Relaxed structures from a DFT study of these cases:
- a 2-atom Ag cluster on hydroxylated monoclinic HfO2(-111), with 2.3 terminal OH and 2.3 bridging OH per nm²
- a single Ag adatom on hydroxylated monoclinic HfO2(-111), with 2.3 terminal OH and 2.3 bridging OH per nm²
- a 3-atom Ag cluster on hydroxylated monoclinic HfO2(-111), with 2.3 terminal OH and 2.3 bridging OH per nm²
- a 4-atom Ag cluster on hydroxylated monoclinic HfO2(-111), with 2.3 terminal OH and 2.3 bridging OH per nm²
- a 5-atom Ag cluster on hydroxylated monoclinic HfO2(-111), with 2.3 terminal OH and 2.3 bridging OH per nm²
- a 6-atom Ag cluster on hydroxylated monoclinic HfO2(-111), with 2.3 terminal OH and 2.3 bridging OH per nm²

They can include metastable forms and reference structures, such as a clean host or a free molecule. Learned potentials proposed many of the starting structures, and made any amorphous part.

A slab (Ag3H12Hf36O78, net moment 1 μB), relaxed in r2SCAN+rVV10 with the first 45 atoms held:
129
Lattice="11.8704 0 0 -4.9449 11.0328 0 0 0 29.8" pbc="T T F"
H 5.752 0.768 2.002
H 0.146 4.445 2.002
H 6.412 8.123 2.002
O 6.536 0.736 2.554
O 0.931 4.414 2.554
O 7.197 8.091 2.554
H 7.313 2.318 2.788
H 1.708 5.995 2.788
H -3.897 9.673 2.788
O 7.826 3.063 3.194
O 2.221 6.74 3.194
O -3.384 10.418 3.194
O 10.59 0.437 3.717
O 4.985 4.115 3.717
O -0.62 7.792 3.717
O 4.18 0.523 3.891
O -1.425 4.201 3.891
O 4.84 7.878 3.891
O 1.743 1.993 4.308
Hf 9.5 2.306 4.263
O 8.008 5.67 4.308
Hf 3.895 5.984 4.263
O 2.403 9.348 4.308
Hf -1.71 9.662 4.263
Hf 6.26 0.164 4.484
O 8.253 0.694 4.527
Hf 3.756 2.563 4.467
Hf 0.655 3.842 4.484
O 2.648 4.372 4.527
Hf -1.849 6.241 4.467
Hf 6.92 7.519 4.484
O -2.957 8.05 4.527
Hf 4.416 9.918 4.467
Hf 0.508 0.409 4.787
Hf 6.773 4.087 4.787
Hf 1.168 7.764 4.787
O 5.818 2.115 5.187
O 0.212 5.793 5.187
O 6.478 9.47 5.187
O -0.556 2.245 5.378
O 5.71 5.923 5.378
O 0.105 9.6 5.378
O 8.502 3.201 5.728
O 2.897 6.879 5.728
O -2.708 10.556 5.728
O 3.72 2.772 6.431
O -1.889 6.481 6.434
O 4.36 10.14 6.432
O 6.633 0.168 6.806
O 1.019 3.847 6.79
O 7.274 7.522 6.804
O 0.193 0.302 6.948
O 0.862 7.649 6.945
O 6.463 3.976 6.957
Hf 5.518 1.974 7.296
Hf -0.128 5.659 7.276
Hf 6.149 9.348 7.294
O 4.221 0.413 7.538
O -1.398 4.096 7.509
Hf 0.387 9.648 7.547
Hf -0.283 2.3 7.586
Hf 5.986 5.972 7.6
O 4.877 7.756 7.555
O 9.634 1.684 7.731
Hf 8.511 3.516 7.745
O 4.011 5.342 7.72
Hf 2.93 7.192 7.743
O -1.57 9.029 7.719
Hf -2.696 10.858 7.743
Hf 8.374 0.118 8.022
Hf 2.765 3.757 7.954
Hf -2.856 7.481 7.993
O 1.76 1.794 8.318
O 8.028 5.512 8.308
O 2.402 9.15 8.336
O 1.617 5.63 8.539
O -3.969 9.323 8.514
O 7.243 1.976 8.564
O 4.533 2.902 8.87
O -1.058 6.584 8.886
O 5.141 10.219 8.861
O -0.204 2.786 9.586
O 5.98 6.251 9.642
O 0.384 10.023 9.58
O 8.859 3.639 9.848
O 3.251 7.199 9.89
O -2.325 10.918 9.885
O 2.412 3.647 10.038
O 7.973 0 10.094
O -3.183 7.393 10.08
Hf 1.465 1.702 10.45
Hf 7.752 5.405 10.449
Hf 2.13 9.064 10.461
O 0.206 0.13 10.591
Hf 2.012 5.622 10.589
Hf 7.68 2.019 10.799
Hf 4.501 3.218 10.818
Hf -1.075 6.932 10.832
Hf -3.586 9.377 10.754
Hf 5.141 10.571 10.843
O 6.502 3.799 10.881
O 0.939 7.45 10.901
O 9.759 1.538 10.995
O 5.686 1.43 11.077
O 6.356 8.75 11.081
Hf -0.589 10.863 11.097
Hf -1.341 3.524 11.153
O 0.14 5.091 11.227
Hf 4.968 7.184 11.258
O 3.875 5.17 11.441
O -1.526 8.884 11.386
O 3.883 9.013 11.449
O 3.252 1.703 11.546
O -2.312 5.449 11.528
O 6.753 6.212 12.129
O 1.054 9.96 12.128
O 0.328 2.478 12.162
O 8.779 3.115 12.488
H 1.647 10.569 12.625
O -3.391 10.232 12.652
H 0.846 2.992 12.79
H 7.165 6.734 12.821
H 8.357 3.852 12.945
O 4.462 7.24 13.265
H -2.793 9.788 13.261
Ag 11.454 0.153 13.505
Ag 8.787 0.827 13.453
H 4.674 6.47 13.797
Ag 4.623 9.39 13.933

A slab (Ag3H12Hf36O78, net moment 1 μB), relaxed in PBEsol with the first 45 atoms held:
129
Lattice="11.8704 0 0 -4.9449 11.0328 0 0 0 29.8" pbc="T T F"
H 5.752 0.768 2.002
H 0.146 4.445 2.002
H 6.412 8.123 2.002
O 6.536 0.736 2.554
O 0.931 4.414 2.554
O 7.197 8.091 2.554
H 7.313 2.318 2.788
H 1.708 5.995 2.788
H -3.897 9.673 2.788
O 7.826 3.063 3.194
O 2.221 6.74 3.194
O -3.384 10.418 3.194
O 10.59 0.437 3.717
O 4.985 4.115 3.717
O -0.62 7.792 3.717
O 4.18 0.523 3.891
O -1.425 4.201 3.891
O 4.84 7.878 3.891
O 1.743 1.993 4.308
Hf 9.5 2.306 4.263
O 8.008 5.67 4.308
Hf 3.895 5.984 4.263
O 2.403 9.348 4.308
Hf -1.71 9.662 4.263
Hf 6.26 0.164 4.484
O 8.253 0.694 4.527
Hf 3.756 2.563 4.467
Hf 0.655 3.842 4.484
O 2.648 4.372 4.527
Hf -1.849 6.241 4.467
Hf 6.92 7.519 4.484
O -2.957 8.05 4.527
Hf 4.416 9.918 4.467
Hf 0.508 0.409 4.787
Hf 6.773 4.087 4.787
Hf 1.168 7.764 4.787
O 5.818 2.115 5.187
O 0.212 5.793 5.187
O 6.478 9.47 5.187
O -0.556 2.245 5.378
O 5.71 5.923 5.378
O 0.105 9.6 5.378
O 8.502 3.201 5.728
O 2.897 6.879 5.728
O -2.708 10.556 5.728
O 3.702 2.778 6.43
O -1.905 6.453 6.439
O 4.367 10.131 6.432
O 6.614 0.147 6.782
O 1.005 3.838 6.796
O 7.284 7.515 6.797
O 0.211 0.3 6.944
O 6.471 3.977 6.935
O 0.868 7.654 6.938
Hf 5.492 1.973 7.285
Hf -0.126 5.659 7.302
Hf 6.157 9.332 7.287
Hf 6 5.963 7.529
Hf 0.394 9.637 7.543
O 4.218 0.415 7.592
Hf -0.265 2.288 7.575
O -1.386 4.087 7.613
O 4.879 7.772 7.582
O 9.633 1.675 7.689
O 4.021 5.366 7.686
Hf 2.904 7.179 7.746
O -1.587 9.043 7.693
Hf 8.513 3.482 7.755
Hf -2.703 10.858 7.75
Hf 8.361 0.118 7.984
Hf 2.756 3.8 7.982
Hf -2.834 7.475 8.013
O 1.772 1.809 8.347
O 8.024 5.467 8.347
O 2.426 9.152 8.349
O 7.234 1.942 8.492
O 1.63 5.633 8.522
O -3.978 9.314 8.534
O 4.545 2.998 8.834
O 5.209 10.33 8.849
O -1.058 6.664 8.867
O -0.274 2.547 9.609
O 5.983 6.268 9.557
O 0.391 9.93 9.565
O 8.799 3.493 9.921
O 3.213 7.212 9.91
O -2.408 10.904 9.913
O 2.438 3.672 10.084
O -3.195 7.356 10.099
O 3.086 11.017 10.073
Hf 1.463 1.692 10.505
Hf 7.712 5.341 10.461
Hf 2.128 9.059 10.504
O 5.604 1.408 10.732
Hf 7.605 1.928 10.802
Hf 4.495 3.206 10.793
O 0.021 5.078 10.847
Hf 2.002 5.624 10.76
Hf -3.592 9.308 10.779
Hf 5.15 10.574 10.804
Hf -1.107 6.903 10.872
O 6.279 8.762 10.864
O 0.252 0.09 11.019
O 6.495 3.774 10.983
Hf 5.006 7.157 11.032
O 0.924 7.465 10.971
Hf -0.586 10.848 11.036
Hf -1.278 3.48 11.134
O -1.547 8.958 11.35
O 9.672 1.534 11.382
O -2.375 5.338 11.423
O 4.059 5.262 11.411
O 3.276 1.674 11.561
O 3.921 9.024 11.563
O 0.48 2.689 12.1
O 6.685 6.364 12.093
O 1.089 10.098 12.083
H 7.257 7.094 12.452
H 1.621 10.876 12.48
H 0.985 3.413 12.553
O 7.299 1.29 12.712
O 1.826 5.094 12.793
O -3.722 8.745 12.819
H 2.705 5.068 13.21
H 8.084 1.317 13.285
H 7.367 9.02 13.328
Ag 0.105 6.131 13.716
Ag -2.104 7.446 13.718
Ag -2.063 4.608 13.9

A slab (Ag3H12Hf36O78, net moment 1 μB), relaxed in rev-vdW-DF2 with the first 45 atoms held:
129
Lattice="11.8704 0 0 -4.9449 11.0328 0 0 0 29.8" pbc="T T F"
H 5.752 0.768 2.002
H 0.146 4.445 2.002
H 6.412 8.123 2.002
O 6.536 0.736 2.554
O 0.931 4.414 2.554
O 7.197 8.091 2.554
H 7.313 2.318 2.788
H 1.708 5.995 2.788
H -3.897 9.673 2.788
O 7.826 3.063 3.194
O 2.221 6.74 3.194
O -3.384 10.418 3.194
O 10.59 0.437 3.717
O 4.985 4.115 3.717
O -0.62 7.792 3.717
O 4.18 0.523 3.891
O -1.425 4.201 3.891
O 4.84 7.878 3.891
O 1.743 1.993 4.308
Hf 9.5 2.306 4.263
O 8.008 5.67 4.308
Hf 3.895 5.984 4.263
O 2.403 9.348 4.308
Hf -1.71 9.662 4.263
Hf 6.26 0.164 4.484
O 8.253 0.694 4.527
Hf 3.756 2.563 4.467
Hf 0.655 3.842 4.484
O 2.648 4.372 4.527
Hf -1.849 6.241 4.467
Hf 6.92 7.519 4.484
O -2.957 8.05 4.527
Hf 4.416 9.918 4.467
Hf 0.508 0.409 4.787
Hf 6.773 4.087 4.787
Hf 1.168 7.764 4.787
O 5.818 2.115 5.187
O 0.212 5.793 5.187
O 6.478 9.47 5.187
O -0.556 2.245 5.378
O 5.71 5.923 5.378
O 0.105 9.6 5.378
O 8.502 3.201 5.728
O 2.897 6.879 5.728
O -2.708 10.556 5.728
O 3.695 2.773 6.445
O 4.36 10.127 6.448
O -1.91 6.449 6.455
O 6.617 0.142 6.797
O 1.008 3.834 6.812
O 7.286 7.51 6.813
O 0.207 0.296 6.963
O 6.468 3.973 6.953
O 0.864 7.649 6.958
Hf 5.492 1.975 7.306
Hf -0.126 5.66 7.325
Hf 6.156 9.333 7.309
O 4.218 0.412 7.625
Hf -0.267 2.284 7.603
O -1.387 4.085 7.644
Hf 5.998 5.958 7.557
O 4.878 7.769 7.614
Hf 0.392 9.632 7.572
O 9.631 1.666 7.702
O 4.018 5.357 7.696
O -1.589 9.032 7.706
Hf 8.51 3.474 7.774
Hf 2.901 7.17 7.764
Hf -2.705 10.851 7.768
Hf 8.357 0.108 8.016
Hf 2.753 3.789 8.014
Hf -2.838 7.464 8.045
O 1.773 1.801 8.379
O 8.028 5.46 8.381
O 2.428 9.146 8.383
O 7.229 1.936 8.526
O 1.624 5.626 8.561
O -3.982 9.307 8.568
O 4.549 2.995 8.876
O -1.055 6.656 8.913
O 5.211 10.328 8.891
O 5.975 6.245 9.6
O 0.381 9.905 9.61
O -0.28 2.535 9.653
O 3.216 7.202 9.948
O -2.405 10.895 9.95
O 8.804 3.482 9.962
O 2.432 3.658 10.135
O 3.079 11.005 10.127
O -3.202 7.343 10.152
Hf 7.716 5.329 10.51
Hf 1.464 1.68 10.553
Hf 2.129 9.043 10.552
O 5.602 1.385 10.771
Hf 2.002 5.608 10.829
Hf -3.598 9.298 10.843
Hf 7.601 1.915 10.873
Hf 4.496 3.193 10.85
O 0.019 5.059 10.909
Hf -1.111 6.889 10.931
O 6.275 8.742 10.894
Hf 5.147 10.562 10.861
O 6.496 3.764 11.041
O 0.921 7.452 11.034
O 0.247 0.082 11.07
Hf 5 7.141 11.091
Hf -0.595 10.831 11.097
Hf -1.284 3.465 11.196
O -1.55 8.939 11.411
O 9.669 1.522 11.454
O 4.062 5.244 11.467
O -2.382 5.322 11.514
O 3.271 1.657 11.639
O 3.914 9.007 11.642
O 0.471 2.657 12.176
O 6.677 6.337 12.169
O 1.08 10.065 12.161
H 7.239 7.038 12.573
H 1.6 10.814 12.587
H 0.976 3.347 12.665
O 7.287 1.346 12.807
O 1.837 5.129 12.882
O -3.732 8.825 12.907
H 2.706 5.098 13.319
H 8.046 1.407 13.412
H 7.369 9.119 13.423
Ag 0.111 6.173 13.865
Ag -2.125 7.48 13.867
Ag 9.811 4.576 14.067

A slab (Ag3H12Hf36O78, net moment 1 μB), relaxed in PBEsol with the first 45 atoms held:
129
Lattice="11.8704 0 0 -4.9449 11.0328 0 0 0 29.8" pbc="T T F"
H 5.752 0.768 2.002
H 0.146 4.445 2.002
H 6.412 8.123 2.002
O 6.536 0.736 2.554
O 0.931 4.414 2.554
O 7.197 8.091 2.554
H 7.313 2.318 2.788
H 1.708 5.995 2.788
H -3.897 9.673 2.788
O 7.826 3.063 3.194
O 2.221 6.74 3.194
O -3.384 10.418 3.194
O 10.59 0.437 3.717
O 4.985 4.115 3.717
O -0.62 7.792 3.717
O 4.18 0.523 3.891
O -1.425 4.201 3.891
O 4.84 7.878 3.891
O 1.743 1.993 4.308
Hf 9.5 2.306 4.263
O 8.008 5.67 4.308
Hf 3.895 5.984 4.263
O 2.403 9.348 4.308
Hf -1.71 9.662 4.263
Hf 6.26 0.164 4.484
O 8.253 0.694 4.527
Hf 3.756 2.563 4.467
Hf 0.655 3.842 4.484
O 2.648 4.372 4.527
Hf -1.849 6.241 4.467
Hf 6.92 7.519 4.484
O -2.957 8.05 4.527
Hf 4.416 9.918 4.467
Hf 0.508 0.409 4.787
Hf 6.773 4.087 4.787
Hf 1.168 7.764 4.787
O 5.818 2.115 5.187
O 0.212 5.793 5.187
O 6.478 9.47 5.187
O -0.556 2.245 5.378
O 5.71 5.923 5.378
O 0.105 9.6 5.378
O 8.502 3.201 5.728
O 2.897 6.879 5.728
O -2.708 10.556 5.728
O 3.703 2.782 6.43
O -1.907 6.461 6.44
O 4.369 10.127 6.433
O 6.614 0.15 6.78
O 1.006 3.838 6.794
O 7.287 7.511 6.804
O 0.212 0.296 6.942
O 6.474 3.981 6.936
O 0.868 7.656 6.941
Hf 5.49 1.974 7.285
Hf -0.135 5.666 7.314
Hf 6.161 9.325 7.289
Hf -0.263 2.286 7.543
Hf 6.005 5.966 7.542
Hf 0.395 9.638 7.543
O 4.215 0.418 7.586
O -1.389 4.084 7.597
O 4.882 7.772 7.59
O 9.632 1.677 7.685
O 4.024 5.368 7.688
Hf 2.904 7.181 7.747
O -1.583 9.043 7.705
Hf 8.507 3.488 7.751
Hf -2.701 10.854 7.751
Hf 8.363 0.12 7.98
Hf 2.757 3.806 7.98
Hf -2.821 7.463 8.035
O 1.768 1.807 8.347
O 2.427 9.156 8.349
O 8.026 5.468 8.364
O 7.23 1.944 8.493
O 1.634 5.636 8.517
O -3.974 9.305 8.543
O 4.545 3.002 8.838
O -1.078 6.64 8.881
O 5.213 10.333 8.85
O -0.274 2.557 9.573
O 5.986 6.261 9.574
O 0.4 9.961 9.558
O 8.796 3.493 9.903
O 3.218 7.215 9.91
O -2.414 10.92 9.914
O 2.431 3.676 10.082
O -3.194 7.335 10.146
O 3.099 11.031 10.072
Hf 1.472 1.7 10.501
Hf 7.735 5.343 10.494
Hf 2.122 9.06 10.501
O 5.599 1.423 10.743
Hf 7.594 1.932 10.793
Hf 4.492 3.22 10.799
O 0.011 5.07 10.79
Hf 1.989 5.634 10.754
Hf -3.597 9.321 10.779
Hf 5.149 10.579 10.804
Hf -1.126 6.884 10.944
O 0.913 7.469 10.93
O 6.274 8.774 10.865
O 0.243 0.112 11.003
Hf -1.26 3.469 11.047
O 6.5 3.781 10.999
Hf 5.005 7.158 11.039
Hf -0.587 10.851 11.035
O -1.547 8.97 11.32
O 9.666 1.571 11.42
O 4.038 5.269 11.421
O 9.498 5.264 11.529
O 3.268 1.687 11.561
O 3.918 9.034 11.557
O 0.431 2.716 12.101
O 6.681 6.368 12.108
O 1.084 10.098 12.074
H 0.953 3.472 12.502
H 7.249 7.075 12.505
H 1.614 10.879 12.473
O 7.299 1.271 12.703
O 1.731 5.05 12.768
O -3.709 8.865 12.823
H 2.577 5.009 13.249
H 8.091 1.224 13.263
H 7.408 9.146 13.366
Ag 0.072 6.249 13.702
Ag -1.98 7.793 13.76
Ag -0.896 7.045 16.074

A slab (Ag3H12Hf36O78, net moment 1 μB), relaxed in rev-vdW-DF2 with the first 45 atoms held:
129
Lattice="11.8704 0 0 -4.9449 11.0328 0 0 0 29.8" pbc="T T F"
H 5.752 0.768 2.002
H 0.146 4.445 2.002
H 6.412 8.123 2.002
O 6.536 0.736 2.554
O 0.931 4.414 2.554
O 7.197 8.091 2.554
H 7.313 2.318 2.788
H 1.708 5.995 2.788
H -3.897 9.673 2.788
O 7.826 3.063 3.194
O 2.221 6.74 3.194
O -3.384 10.418 3.194
O 10.59 0.437 3.717
O 4.985 4.115 3.717
O -0.62 7.792 3.717
O 4.18 0.523 3.891
O -1.425 4.201 3.891
O 4.84 7.878 3.891
O 1.743 1.993 4.308
Hf 9.5 2.306 4.263
O 8.008 5.67 4.308
Hf 3.895 5.984 4.263
O 2.403 9.348 4.308
Hf -1.71 9.662 4.263
Hf 6.26 0.164 4.484
O 8.253 0.694 4.527
Hf 3.756 2.563 4.467
Hf 0.655 3.842 4.484
O 2.648 4.372 4.527
Hf -1.849 6.241 4.467
Hf 6.92 7.519 4.484
O -2.957 8.05 4.527
Hf 4.416 9.918 4.467
Hf 0.508 0.409 4.787
Hf 6.773 4.087 4.787
Hf 1.168 7.764 4.787
O 5.818 2.115 5.187
O 0.212 5.793 5.187
O 6.478 9.47 5.187
O -0.556 2.245 5.378
O 5.71 5.923 5.378
O 0.105 9.6 5.378
O 8.502 3.201 5.728
O 2.897 6.879 5.728
O -2.708 10.556 5.728
O 3.696 2.777 6.445
O 4.362 10.123 6.448
O -1.913 6.457 6.456
O 6.618 0.144 6.796
O 1.009 3.836 6.808
O 7.29 7.508 6.82
O 0.208 0.291 6.961
O 6.47 3.977 6.955
O 0.864 7.651 6.96
Hf 5.491 1.976 7.307
Hf -0.134 5.668 7.336
Hf 6.16 9.328 7.311
O 4.214 0.415 7.616
Hf -0.265 2.282 7.57
O -1.391 4.082 7.625
Hf 6.004 5.961 7.57
O 4.881 7.769 7.619
Hf 0.393 9.633 7.572
O 9.63 1.666 7.699
O 4.022 5.359 7.7
O -1.586 9.033 7.719
Hf 8.505 3.479 7.77
Hf 2.902 7.172 7.766
Hf -2.704 10.847 7.769
Hf 8.358 0.109 8.014
Hf 2.754 3.794 8.01
Hf -2.826 7.452 8.067
O 1.768 1.801 8.376
O 8.028 5.461 8.397
O 2.43 9.149 8.383
O 7.226 1.936 8.527
O 1.629 5.629 8.556
O -3.979 9.299 8.58
O 4.548 2.997 8.88
O -1.075 6.633 8.924
O 5.212 10.325 8.894
O -0.281 2.546 9.615
O 5.981 6.245 9.619
O 0.392 9.938 9.604
O 8.801 3.483 9.942
O 3.223 7.205 9.948
O -2.409 10.913 9.949
O 2.426 3.662 10.131
O 3.092 11.019 10.127
O -3.201 7.321 10.2
Hf 1.473 1.69 10.548
Hf 7.738 5.33 10.543
Hf 2.124 9.044 10.55
O 5.598 1.4 10.786
O 0.008 5.054 10.849
Hf 1.989 5.618 10.82
Hf -3.601 9.313 10.84
Hf 7.592 1.92 10.869
Hf 4.492 3.207 10.855
O 6.273 8.754 10.914
Hf 5.145 10.567 10.862
O 0.235 0.108 11.04
Hf -1.129 6.87 11.001
O 0.911 7.456 10.989
Hf -1.266 3.454 11.11
O 6.499 3.77 11.054
Hf 5 7.142 11.103
Hf -0.595 10.837 11.097
O -1.546 8.95 11.372
O 9.666 1.555 11.488
O 4.042 5.25 11.481
O 3.263 1.671 11.639
O 9.489 5.25 11.613
O 3.911 9.015 11.638
O 0.426 2.686 12.176
O 6.674 6.336 12.188
O 1.074 10.063 12.154
H 0.946 3.417 12.605
H 7.239 6.998 12.644
H 1.59 10.806 12.593
O 7.288 1.334 12.803
O 1.746 5.078 12.853
O -3.696 8.989 12.908
H 2.589 5.033 13.337
H 8.055 1.32 13.396
H 7.417 9.274 13.442
Ag 0.129 6.369 13.827
Ag -1.915 7.96 13.901
Ag -0.255 7.924 16.035

A slab (Ag4H12Hf36O78), relaxed in r2SCAN+rVV10 with the first 45 atoms held:
130
Lattice="11.8704 0 0 -4.9449 11.0328 0 0 0 29.8" pbc="T T F"
H 5.752 0.768 2.002
H 0.146 4.445 2.002
H 6.412 8.123 2.002
O 6.536 0.736 2.554
O 0.931 4.414 2.554
O 7.197 8.091 2.554
H 7.313 2.318 2.788
H 1.708 5.995 2.788
H -3.897 9.673 2.788
O 7.826 3.063 3.194
O 2.221 6.74 3.194
O -3.384 10.418 3.194
O 10.59 0.437 3.717
O 4.985 4.115 3.717
O -0.62 7.792 3.717
O 4.18 0.523 3.891
O -1.425 4.201 3.891
O 4.84 7.878 3.891
O 1.743 1.993 4.308
Hf 9.5 2.306 4.263
O 8.008 5.67 4.308
Hf 3.895 5.984 4.263
O 2.403 9.348 4.308
Hf -1.71 9.662 4.263
Hf 6.26 0.164 4.484
O 8.253 0.694 4.527
Hf 3.756 2.563 4.467
Hf 0.655 3.842 4.484
O 2.648 4.372 4.527
Hf -1.849 6.241 4.467
Hf 6.92 7.519 4.484
O -2.957 8.05 4.527
Hf 4.416 9.918 4.467
Hf 0.508 0.409 4.787
Hf 6.773 4.087 4.787
Hf 1.168 7.764 4.787
O 5.818 2.115 5.187
O 0.212 5.793 5.187
O 6.478 9.47 5.187
O -0.556 2.245 5.378
O 5.71 5.923 5.378
O 0.105 9.6 5.378
O 8.502 3.201 5.728
O 2.897 6.879 5.728
O -2.708 10.556 5.728
O 3.706 2.771 6.431
O -1.903 6.454 6.43
O 4.361 10.13 6.441
O 6.623 0.151 6.798
O 1.006 3.824 6.783
O 7.267 7.514 6.794
O 0.203 0.295 6.942
O 0.866 7.655 6.94
O 6.473 3.977 6.95
Hf 5.499 1.979 7.291
Hf -0.112 5.659 7.293
Hf 6.142 9.342 7.309
Hf -0.273 2.276 7.543
Hf 0.391 9.636 7.537
O 4.226 0.413 7.596
O -1.382 4.093 7.603
Hf 5.993 5.966 7.582
O 4.883 7.765 7.616
O 9.619 1.682 7.69
Hf 8.513 3.503 7.745
O 4.026 5.348 7.691
O -1.587 9.042 7.679
Hf -2.696 10.854 7.745
Hf 2.916 7.162 7.756
Hf 8.374 0.108 8.015
Hf 2.752 3.786 7.978
Hf -2.852 7.476 7.978
O 1.77 1.792 8.341
O 8.038 5.489 8.34
O 2.426 9.143 8.354
O 7.235 1.955 8.526
O 1.637 5.624 8.492
O -3.976 9.311 8.522
O 4.537 2.962 8.847
O -1.063 6.687 8.834
O 5.198 10.326 8.883
O -0.27 2.553 9.563
O 5.998 6.249 9.618
O 0.388 9.93 9.57
O 8.804 3.557 9.903
O 3.204 7.179 9.935
O -2.391 10.886 9.912
O 2.413 3.646 10.072
O -3.168 7.351 10.09
O 3.066 11.027 10.12
Hf 1.468 1.697 10.496
Hf 7.736 5.376 10.49
Hf 2.122 9.018 10.475
O -0.008 5.071 10.677
Hf 7.605 1.969 10.773
Hf 4.485 3.209 10.8
Hf 1.989 5.596 10.797
Hf -1.103 6.886 10.796
Hf -3.606 9.297 10.777
O 0.256 0.108 10.946
O 5.62 1.394 10.86
O 6.282 8.752 10.892
Hf 5.152 10.577 10.888
Hf -1.252 3.498 11.022
O 6.5 3.781 10.953
O 0.897 7.445 10.975
Hf -0.602 10.828 11.035
Hf 4.981 7.159 11.164
O 9.658 1.604 11.328
O 4.06 5.187 11.348
O -1.536 8.929 11.395
O 3.889 9.012 11.486
O 3.256 1.654 11.572
O -2.321 5.348 11.564
O 0.403 2.713 12.093
O 6.768 6.339 12.105
O 1.068 10.019 12.122
H 0.917 3.454 12.513
H 7.233 6.994 12.65
H 1.624 10.677 12.569
O 1.63 5.023 12.707
O 7.516 1.726 12.843
O -3.734 8.977 12.838
H -2.865 8.917 13.248
H 6.733 1.978 13.339
H 2.31 5.179 13.376
Ag 9.259 0.574 13.724
Ag 6.53 10.259 13.723
Ag 4.386 6.351 13.943
Ag 4.271 8.927 14.09

A slab (Ag4H12Hf36O78), relaxed in r2SCAN+rVV10 with the first 45 atoms held:
130
Lattice="11.8704 0 0 -4.9449 11.0328 0 0 0 29.8" pbc="T T F"
H 5.752 0.768 2.002
H 0.146 4.445 2.002
H 6.412 8.123 2.002
O 6.536 0.736 2.554
O 0.931 4.414 2.554
O 7.197 8.091 2.554
H 7.313 2.318 2.788
H 1.708 5.995 2.788
H -3.897 9.673 2.788
O 7.826 3.063 3.194
O 2.221 6.74 3.194
O -3.384 10.418 3.194
O 10.59 0.437 3.717
O 4.985 4.115 3.717
O -0.62 7.792 3.717
O 4.18 0.523 3.891
O -1.425 4.201 3.891
O 4.84 7.878 3.891
O 1.743 1.993 4.308
Hf 9.5 2.306 4.263
O 8.008 5.67 4.308
Hf 3.895 5.984 4.263
O 2.403 9.348 4.308
Hf -1.71 9.662 4.263
Hf 6.26 0.164 4.484
O 8.253 0.694 4.527
Hf 3.756 2.563 4.467
Hf 0.655 3.842 4.484
O 2.648 4.372 4.527
Hf -1.849 6.241 4.467
Hf 6.92 7.519 4.484
O -2.957 8.05 4.527
Hf 4.416 9.918 4.467
Hf 0.508 0.409 4.787
Hf 6.773 4.087 4.787
Hf 1.168 7.764 4.787
O 5.818 2.115 5.187
O 0.212 5.793 5.187
O 6.478 9.47 5.187
O -0.556 2.245 5.378
O 5.71 5.923 5.378
O 0.105 9.6 5.378
O 8.502 3.201 5.728
O 2.897 6.879 5.728
O -2.708 10.556 5.728
O 3.697 2.761 6.432
O -1.908 6.452 6.44
O 4.366 10.121 6.436
O 6.612 0.149 6.785
O 1.004 3.832 6.786
O 7.281 7.507 6.8
O 0.206 0.292 6.942
O 6.466 3.973 6.938
O 0.862 7.654 6.949
Hf 5.492 1.975 7.293
Hf -0.127 5.664 7.305
Hf 6.157 9.335 7.3
Hf -0.272 2.279 7.541
Hf 5.995 5.956 7.542
O 4.22 0.413 7.617
O -1.387 4.085 7.613
O 4.887 7.769 7.618
Hf 0.388 9.64 7.582
O 9.625 1.679 7.67
O 4.014 5.362 7.664
Hf 2.906 7.177 7.742
O -1.583 9.034 7.697
Hf 8.509 3.485 7.751
Hf -2.69 10.848 7.755
Hf 8.359 0.115 7.983
Hf 2.754 3.794 7.971
Hf -2.839 7.458 8.015
O 1.765 1.799 8.343
O 8.03 5.465 8.35
O 2.443 9.158 8.338
O 7.226 1.944 8.509
O 1.623 5.635 8.514
O -3.964 9.307 8.531
O 4.55 3.011 8.836
O 5.214 10.365 8.844
O -1.077 6.639 8.873
O -0.284 2.539 9.579
O 5.965 6.18 9.578
O 0.407 9.926 9.604
O 8.794 3.502 9.91
O 3.207 7.202 9.899
O -2.409 10.921 9.946
O 2.411 3.676 10.062
O -3.218 7.299 10.121
O 3.096 11.014 10.087
Hf 1.459 1.689 10.494
Hf 7.72 5.339 10.492
Hf 2.123 9.046 10.485
O 6.26 8.731 10.713
O 5.583 1.4 10.784
Hf 7.579 1.914 10.82
Hf 4.496 3.236 10.794
O 0.002 5.051 10.818
Hf 1.986 5.614 10.752
Hf -3.61 9.288 10.785
Hf 5.155 10.557 10.809
Hf -1.123 6.874 10.878
O 0.237 0.084 11.008
Hf -1.28 3.447 11.048
O 6.504 3.765 11.021
Hf 4.995 7.157 11.023
O 0.911 7.441 10.956
Hf -0.633 10.868 11.135
O -1.538 8.899 11.216
O 9.667 1.563 11.416
O 4.029 5.256 11.41
O 3.24 1.758 11.542
O 9.481 5.271 11.577
O 3.931 9.008 11.567
O 0.407 2.682 12.119
O 6.651 6.375 12.115
O 1.138 10.025 12.1
H 0.933 3.398 12.533
H 7.129 7.127 12.526
H 1.62 10.769 12.544
O 7.325 1.32 12.746
O 1.769 5.077 12.788
O -3.896 8.707 12.764
H 2.623 5.03 13.229
H 8.118 1.295 13.288
H -3.405 9.255 13.401
Ag 0.146 6.324 13.713
Ag -2.372 6.998 13.714
Ag -0.579 8.957 13.774
Ag 3.225 0.281 13.856
